Calculated properties

orthorhombic indium orthovanadate / AMSET (on r²SCAN's bands) / μe in the photodiode 3.8 cm2/V·s / photodiode hole mobility μh 8.2 cm2/V·s
Li2SrAl2Sn2 (R-3m), (11-26) surface / r2SCAN / vacuum work function 3.9 eV
Rh2FeAl (Fm-3m, No. 225) / r2SCAN / net spin moment 1.1 Bohr magnetons per atom
SrHfSb2 (R-3m) / r²SCAN+rVV10 / ΔHf -0.9 eV atom⁻¹
Cd4SeS3 (Pmn21, No. 31) / r2SCAN / net spin moment 0.0 Bohr magnetons per atom
Ba5Al6O14 (Cmc21, No. 36) / r2SCAN / κ_lat along the a axis at 300 K from the phonon Boltzmann equation in r2SCAN 2.94 W m-1 K-1 / κ_lat,b (300 K, BTE, r2SCAN) 3.50 W m-1 K-1 / κph ∥ c (300 K, BTE, r2SCAN) 2.51 W m-1 K-1 / thermal-conductivity-weighted median phonon mean free path at 300 K from r2SCAN BTE calculations 49.9 nm / r2SCAN-BTE orientationally averaged lattice thermal conductivity at 300 K in the isotopically pure limit 2.99 W m-1 K-1 / r2SCAN BTE 4ph share of heat-carrying phonon scattering at T = 300 K 6.0 %
cobalt distannide (I4/mcm, No. 140), (101) slab / r2SCAN / surface energy per unit area 0.7 J/m^2
CaLaZn10 (Pmmm, No. 47) / phonons alone in r²SCAN, at 300 K / electron λ_mfp (300 K, r2SCAN, any SOC correction applied) 8.0 nm / phonon contribution to the electrical resistivity at 300 K 21.74 μΩ cm
CrB-type HfAl, (011) slab / r2SCAN / vacuum work function 3.9 eV
CaLaAgF6 (P3), (01-11) surface / r2SCAN / surface energy per unit area 0.6 J/m^2
ScHf3N4 (Pm-3m, No. 221) / Meep, on r²SCAN / wire-grid polarizer extinction ratio at 248 nm 16.3 dB / TM transmittance of the wire-grid polarizer at 248 nm 58 %
Zr6CN5 (C2/m, No. 12) / r2SCAN / net spin moment 0.0 Bohr magnetons per atom